When a Cr(Ge) center in alpha-Ge (at the measured lattice, charge 0, spin 1, about Td symmetry, nucleus: Ge with 4 Ge at 2.45 Å, 6.21 Å from the atom with the most spin, mean of 12 alike) is calculated with DD-PBE0 on HSE06 geometries (remark: may be spin-contaminated), the net spin on the atom (in its Voronoi cell) is -0.014 electrons.
We ran binary-encounter-Bethe (BEB) theory on Hartree-Fock orbitals with an ωB97M-V threshold on gaseous InCl2(OEt) (name: dichloro(ethoxo)indium) (remark: not checked against measurements) and found that its electron-impact ionization rate coefficient (Maxwellian electrons, kT = 2 eV) is 2.2e-16 m³/s, its electron-impact ionization rate coefficient (Maxwellian electrons, kT = 3 eV) is 2.2e-15 m³/s and its electron-impact ionization rate coefficient (Maxwellian electrons, kT = 5 eV) is 1.7e-14 m³/s.
When a Re(C) center in cubic diamond (C) (+1 charge state with 2 unpaired e⁻) is calculated with r2SCAN meta-GGA, the displacement of Re from the lattice site is 0.01 Å.
We ran rev-vdW-DF2 on an ordered monolayer of the alcohol C12H26O (R-OH → RO* + H*, R = dodecyl, H* on a surface anion) on bare α-Al2O3(1-102) (remark: this kind of calculation missed its lab check) and found that its packing density with the lowest energy per molecule (out of 2.74 and 4.11) is 4.11 molecules/nm².
When the reaction O-H* + SiMe3(NMe2) → O-SiMe3* + HNMe2 (first ligand exchange) on non-crystalline SiO2 with 4.1 surface OH per nm² (surface supercell of 1.45 nm²) is calculated with rev-vdW-DF2//r²SCAN+rVV10 (remark: r2SCAN+rVV10 missed its lab check on barriers; a barrierless path may exist; a higher saddle may lie on the way; one patch of a glass that a learned potential made; the saddle covers only a later part of the step; the saddle covers only part of the step), the reverse barrier (from the adsorbed products) is 0.80 eV.
When a freestanding ZrO2 membrane with (101) faces and 6 cation layers, derived from the tetragonal P42/nmc polymorph (hkl with respect to a = 3.6 Å, b = 3.6 Å, c = 5.2 Å, bare surfaces, 1 Y on Zr sites and 1 interstitial H per 45 Å² supercell, dopants in cation layer 2 from the surface) is calculated with r²SCAN on r²SCAN+rVV10 geometries (remark: not checked against measurements), the solution energy (taking up bixbyite Y2O3 and H2O and giving off monoclinic ZrO2) is -0.114 eV per Y and the change on doping in the vacuum-level step (face near the dopants minus far face) is 0.32 eV.
When the band of the in-plane vibration of H bonded to three Rh (the lower in wavenumber of 2 such; one mode per cell) at the reacting site before the step Me* + H* → CH4 (earlier: CH4 dissociates at a bond to H) on clean Rh(111) (simulation cell of 1.0 nm²) is calculated with r²SCAN+rVV10 (remark: not checked against measurements), the infrared intensity (per cell, field normal to the surface) is 0.0 km/mol.
When a Ga(P) center in cubic InP (space group F-43m, cubic) (charge 0, spin 1, about C3v symmetry, nucleus: In with 4 P at 2.56 Å, 4.92 Å from the atom with the most spin, mean of 3 alike) is calculated with DD-PBE0 on HSE06 geometries (remark: the ground state is unsure; the isotropic part lacks core polarization), the isotropic ¹¹⁵In hyperfine coupling a is -11.7 MHz and the axial ¹¹⁵In hyperfine coupling b (A∥ = a + 2b) is -0.37 MHz.
We ran HISS + transition-state theory with r²SCAN prefactors on V_O in a-In-Ga-O (In:Ga = 2:1) (number of atoms: 180, sample index: 6) (remark: a learned potential made the glass; not checked against measurements; corrected for the glass's own relaxation) and found that its log10 of the diffusivity's Arrhenius prefactor in cm²/s (charge +2, 100 to 400 °C) is -0.5.
When gaseous HfCp(OMe)2 (name: (cyclopentadienyl)dimethoxohafnium) is calculated with G0W0@ωB97X-D3(BJ)//ωB97X-D3(BJ) (remark: not checked against measurements), the binding energy of occupied level 19 (counted from the highest, with levels of like energy grouped) is 38.8 eV.
We ran optB86b-vdW on a bilayer of ZrSSe (Se-Zr-S from the bottom) on GaSe in AbbA CbA stacking (sites lettered from the bottom, anions in capitals, strained to a common lattice) (remark: not checked against measurements) and found that its valence band maximum relative to the vacuum above is -5.876 eV and its conduction band minimum relative to the vacuum above is -5.286 eV.
We ran r²SCAN+rVV10 on one Co adatom at the triangular-microfaceted B step of the Zn(0001) surface (remark: this method missed its lab check on barriers; the adatom is metastable, as it's lower once it enters or rearranges the surface; probably depends on the cell's size) and found that its hopping barrier on the upper terrace is 0.189 eV.